First-principles data

With r2SCAN+rVV10, we obtain for Rh(100) + 27.9 O/nm² (adsorbed on the bare surface) (1.15 nm² surface cell) (remark: a rebuilt layer, which a real surface needn't reach; from a provisional projection; its electronic state is in doubt) a bond-averaged O-Rh ICOHP for added O atoms with Rh coordination number 3 of -3.57 eV and an average O–Rh ICOBI of added O atoms coordinated to 3 Rh of 0.53.

Calculations on a vacancy on the C sublattice of C [Fd-3m, No. 227] (charge state +2, free-carrier scattering neglected, defect concentration 1 × 10²⁰ cm⁻³) with r2SCAN + T-matrix and Boltzmann transport (remark: this method missed its lab check on dopants that give free carriers; a lower structure may have been missed; this charge state may not be the stable one) yield a phonon thermal conductivity degradation (T = 300 K) of 73 % and a thermal resistivity increment ΔW (300 K) of 1.1 m K/kW.

With ωB97M-V/C-PCM//B3LYP-D4, we obtain for the aqueous cleavage of the Si-O bond of Si(OSiH3)(OH)2-OSiH3 (a cluster model of SiO2) by water (helped by NH4⁺) (microsolvated by 3 extra waters, 1 mol/L etchant, associative route) (remark: this method missed its lab check; the change with temperature is unreliable) a log10 of the per-bond transition state theory rate in s⁻¹ at 80 °C in 1 M etchant of -4.6.

Calculations on InP [F-43m, No. 216] (sheared along [-1-12] on (111), cell otherwise free to relax) with r2SCAN (remark: this method missed its lab check; in r2SCAN an instability sets in before the peak) yield an ideal shear strength (first maximum of the true stress) of 9.07 GPa and a theoretical shear strength normalised by the shear modulus of 0.338.

With RPBE on r2SCAN geometries, we obtain for a W atom occupying an Ir lattice site in IrO2 [P42/mnm, No. 136] (remark: not checked against measurements) a W impurity formation energy, referenced to bulk W and bulk Ir of -3.35 eV.

With HSE06 (partly with r2SCAN force constants) + T-matrix and Boltzmann transport, we obtain for a Hf atom occupying a Ge lattice site in argutite (GeO2) (charge state 0, defect concentration 1×10²⁰ cm⁻³, orientational average) (remark: the same calculation in r2SCAN missed its lab check) a κ_ph at T = 200 K of 56.1 W/m-K, a κ_ph at T = 400 K of 28.3 W/m-K and a κ_ph at T = 600 K of 19.1 W/m-K.

Calculations on planar-constrained hexagonal h-AlN with 33.3% of the cations replaced by Ga (zero pressure, one Al32Ga16N48 SQS) with PBEsol yield a cell parameter a of 3.304 Å and a c-axis length of 4.327 Å.

Calculations on a free-standing 1.27 nm diameter [110] nanowire of Mo [Im-3m] (36 atoms per repeat, 300 K, current along the wire, by projection on atomic spheres) with r2SCAN (remark: the k-mesh may miscount a channel) yield a G_undercoordinated/G_total (ballistic) of 78.0 %.